formula	space group	case	functional	remark	result
Bi3SbS3	P21/m	under biaxial strain of +1% in the (100) plane	PBEsol	-	directional harmonic mean hole mass ⟨1/mh*⟩⁻¹ 0.135 m0; E_strain 1.216 meV atom⁻¹; average in-plane stress (tensile positive) 0.720 GPa
Cu2MnSiS3Se	Cm	-	r2SCAN	-	directional harmonic mean hole mass ⟨1/mh*⟩⁻¹ 0.525 m0; shear modulus (VRH average) 28.76 GPa; Hill Young's modulus EH 76.94 GPa; largest on-site spin moment 4.345 Bohr magnetons; VRH Poisson's ratio 0.338; isotropic aggregate VP 5.297 km/s
NaBiTi2O6 (bismuth sodium titanate)	Cmm2	keeping the NaBiSn2O6 lattice	mBJ	-	directional harmonic mean hole mass ⟨1/mh*⟩⁻¹ 0.890 m0
ordered Sc0.5Al0.25Ga0.25N	Pm	-	SCAN+rVV10	doubtful	directional harmonic mean hole mass ⟨1/mh*⟩⁻¹ 1.222 m0
Sn4PbMgSe6	C2/m	-	r2SCAN	doubtful	directional harmonic mean hole mass ⟨1/mh*⟩⁻¹ 0.163 m0
Ge2MgS2Te	P-3m1	-	r2SCAN	-	directional harmonic mean hole mass ⟨1/mh*⟩⁻¹ 0.364 m0
Cd5BeS3Se3	P3m1	-	r²SCAN+D3(BJ)	-	directional harmonic mean hole mass ⟨1/mh*⟩⁻¹ 0.403 m0
rhombohedral LAO	R-3c	-	HSE06	doubtful	directional harmonic mean hole mass ⟨1/mh*⟩⁻¹ 1.566 m0
Sr2SnO4	P42/ncm	-	MS2	-	directional harmonic mean hole mass ⟨1/mh*⟩⁻¹ 1.881 m0
ordered PtGeTe0.5Se0.5	P21	-2% [010] uniaxial strain	PBEsol	doubtful: the gap is so narrow that the bands may be inverted	directional harmonic mean hole mass ⟨1/mh*⟩⁻¹ 0.231 m0
Li2InNiF8	Cmmm	P = 3 GPa	r2SCAN	doubtful	directional harmonic mean hole mass ⟨1/mh*⟩⁻¹ 4.169 m0
SrNb2O6 (strontium metaniobate)	P-31m	under biaxial strain of -1.6% in the (0001) plane	r2SCAN	doubtful: two programs disagree under PBEsol	directional harmonic mean hole mass ⟨1/mh*⟩⁻¹ 3.951 m0
zinc-blende aluminum nitride	-	-	PBEsol	doubtful	directional harmonic mean hole mass ⟨1/mh*⟩⁻¹ 0.654 m0
ordered Zr3Mo0.5W0.5N6	Cm	+1.5% [010] uniaxial strain	PBEsol	doubtful	directional harmonic mean hole mass ⟨1/mh*⟩⁻¹ 1.517 m0
scheelite-type gadolinium arsenate	-	keeping the GdTaO4 lattice	r2SCAN	doubtful	directional harmonic mean hole mass ⟨1/mh*⟩⁻¹ 2.406 m0
1:2 ordered perovskite barium nickel niobate	-	-0.75% [11-20] uniaxial strain	PBEsol	doubtful	directional harmonic mean hole mass ⟨1/mh*⟩⁻¹ 3.196 m0
Cs2CdZnF6	Fm-3m	-	r2SCAN	doubtful	directional harmonic mean hole mass ⟨1/mh*⟩⁻¹ 1.134 m0
BaYAlO4	Imma	-	vdW-DF-C09	-	directional harmonic mean hole mass ⟨1/mh*⟩⁻¹ 1.247 m0
PBr2	P-1	-	vdW-DF-C09	-	directional harmonic mean hole mass ⟨1/mh*⟩⁻¹ 1.031 m0
Rb2GeBr3Cl2I	P1	-	optB88-vdW	-	directional harmonic mean hole mass ⟨1/mh*⟩⁻¹ 0.876 m0; median ħω of optical transitions 5.290 eV
HfAl2F8	C2/m	+2% biaxial strain in (010), no Poisson relaxation	r2SCAN	-	directional harmonic mean hole mass ⟨1/mh*⟩⁻¹ 2.111 m0; E_strain 4.619 meV atom⁻¹; average in-plane stress (tensile positive) 3.350 GPa
Sc3SbSe2Te4	Pm	-	LDA	-	directional harmonic mean hole mass ⟨1/mh*⟩⁻¹ 0.558 m0
Cs2LiNF6	Fm-3m	P = 3 GPa	WC	doubtful	directional harmonic mean hole mass ⟨1/mh*⟩⁻¹ 3.709 m0
Pb3S2Te	C2/m	ordered, space group C2/m	AM05	doubtful	directional harmonic mean hole mass ⟨1/mh*⟩⁻¹ 0.131 m0